Simulation summary

compound, symmetry, method, result
La₂Ir₄Ge₃P, P-4m2, DFT (r2SCAN), Fermi-level density of states g(EF) in the presence of SOC 0.38 per eV per atom
KOsP, P4/nmm, r²SCAN+rVV10, Fermi-level density of states g(EF) in the presence of SOC 0.42 per eV per atom; cohesive energy with SOC 4.63 eV per atom